Calculated properties

adsorbed Zn monomer on ML 1T-HfS2
functional: transition-state theory on PBEsol
remark: the same calculation in r2SCAN+rVV10 missed its lab check on barriers; the prefactor is assumed, and may be tenfold off
single-path hopping rate in the most favourable direction at 25 °C: 5e+10 s⁻¹
single-path hopping rate in the most favourable direction at 100 °C: 1.6e+11 s⁻¹